| Compound | Space group | Case | Method | Remark | Result |
|---|---|---|---|---|---|
| SSe<sub>7</sub>Zr<sub>4</sub> | #8 | - | BEEF-vdW | - | formation energy -1.38 eV/atom |
| BiInO<sub>2</sub>Sc | #107 | -2.4% (001) biaxial strain | GGA-PBEsol | without LO-TO splitting | highest zone-center phonon 587 cm-1 |
| NbP<sub>2</sub> | #12 | - | HISS+SOC | - | volume 15.6 Å³/atom |
| Lu2CN2O2 | P63/mmc | - | SevenNet-l3i5 (machine-learned potential) | - | shear modulus (Hill average) 37.03 GPa; Young's modulus (Hill average) 101.8 GPa; elastic constant C11 195.2 GPa; elastic constant C12 97.26 GPa; elastic constant C13 97.04 GPa; elastic constant C33 257.6 GPa |
| GaIn<sub>3</sub>S<sub>2</sub>Se<sub>2</sub> | #8 | - | rVV10 | - | bulk modulus 30 GPa |
| NiPt<sub>2</sub>Ta | #119 | - | EAM (force field) | without LO-TO splitting | highest zone-center phonon 203 cm-1 |
| Ga<sub>2</sub>MgSe<sub>4</sub> | #121 | - | r²SCAN | without LO-TO splitting | highest zone-center phonon 292 cm-1 |
| Al<sub>2</sub>CaTe<sub>4</sub> | #125 | - | r²SCAN | - | computed band gap 1.73 eV |
| HgMg<sub>3</sub>S<sub>4</sub> | #215 | -0.75% uniaxial strain parallel to [001] | r²SCAN | - | computed smallest direct gap 2.377 eV |
| Ba4Ge2SeS7 | P1 | on the lattice of Ba4Si2SeS7 | RS-DDH | - | computed smallest direct gap 3.659 eV |
| B<sub>2</sub>IrLaRu | #119 | - | r2SCAN+rVV10 | - | volume 15.7 Å³/atom |
| BrCl<sub>2</sub>HfI | #7 | - | DFT-LDA | - | hole mass (harmonic mean over directions) 1.383 m_e; shear modulus (Hill average) 8.42 GPa; Young's modulus (Hill average) 21.74 GPa; highest zone-centre vibration of the computed cell 313.9 cm⁻¹; Poisson's ratio (Hill average) 0.290 |
| Br<sub>6</sub>CsPbSb | #149 | - | MACE-MPA-0 (machine-learned potential) | - | bulk modulus 8 GPa |
| Li3PSe4 | Pmn21 | - | evGW0@r2SCAN | - | computed band gap 3.81 eV |
| LaPtInGa2 | F222 | - | MS-PBEl | - | density of states within about 0.4 eV of the Fermi level 0.454 states/eV per atom |
| AgGa<sub>2</sub>La | #166 | - | GGA-PBEsol | - | elastic Debye temperature 260.6 K |
| C<sub>2</sub>N<sub>2</sub>TaTi<sub>3</sub> | #156 | - | rev-vdW-DF2 | doubtful: it includes the strain energy of another functional's geometry | formation energy -1.01 eV/atom |
| Nb<sub>4</sub>SSe<sub>5</sub>Te<sub>2</sub> | #1 | - | rVV10 | - | formation energy -0.74 eV/atom |
| Ta2N | P-31m | - | HSE | - | density of states within about 0.4 eV of the Fermi level 0.275 states/eV per atom |
| cristobalite-type BAsO4 | I-4 | -1.2% biaxial strain in the (110) plane | r²SCAN | without LO-TO splitting | highest zone-center phonon 983 cm-1 |
| AlBSe<sub>4</sub>Zn | #82 | - | B1WC | - | volume 21.4 Å³/atom |
| Hf3TiO8 | C2/m | -1.6% biaxial strain in the (001) plane | r²SCAN | - | volume 11.8 Å³/atom |
| Be<sub>2</sub>Cd<sub>2</sub>S<sub>3</sub>Se | #38 | at 10 GPa | TASK | - | computed smallest direct gap 3.161 eV |
| Au<sub>2</sub>BiCs<sub>4</sub>P | #38 | - | r²SCAN | - | volume 40.0 Å³/atom |
| AuGaSe<sub>2</sub> | #84 | under biaxial strain of +2% in the (110) plane, other dimensions fixed | HSE | - | lowest optical phonon at the zone centre (negative if imaginary) 43.64 cm⁻¹ |
| Ti<sub>3</sub>Y | #194 | - | HSE | - | volume 20.7 Å³/atom |
| Mg5S3Se2 | Cm | - | HSE | - | volume 24.1 Å³/atom |
| ScZnIn2 | P4/mmm | - | PET-OMAD-S (machine-learned potential) | without LO-TO splitting | highest zone-center phonon 229 cm-1 |
| Y6WO12 | R-3 | -1.2% uniaxial strain along [0001] | PET-MAD-S 1.6 (machine-learned potential) | without LO-TO splitting | highest zone-center phonon 793 cm-1 |
| BMg<sub>3</sub>N<sub>3</sub> | #123 | - | MACE-MPA-0 (machine-learned potential) | without LO-TO splitting | highest zone-center phonon 1762 cm-1 |
| S<sub>4</sub>TaW<sub>2</sub> | #12 | lattice parameters set to VW<sub>2</sub>S<sub>4</sub> values | optB88-vdW | - | computed band gap 0.00 eV |
| AuLaS<sub>2</sub> | #58 | - | r2SCAN+D3(BJ) | doubtful | hole mass (harmonic mean over directions) 0.803 m_e |